Simulation summary

Compound	System	Theory	Remark	Isotropic ¹¹B hyperfine coupling constant [MHz]	Axial part b of the boron-11 hyperfine tensor (where A∥ = a + 2b) [MHz]	¹¹B quadrupolar coupling constant CQ [MHz]	Atomic spin population (Voronoi partitioning) [electrons]
cubic BN	O_{N}–V_{N}, charge +1, spin 1/2, about Cs symmetry, nucleus: B with 4 N at 1.54 to 1.57 Å, 3.92 Å from the atom with the most spin, mean of 2 alike	PBEsol on HSE06 geometries	this charge is never the stable one	6.47	1.37	-0.06	0.010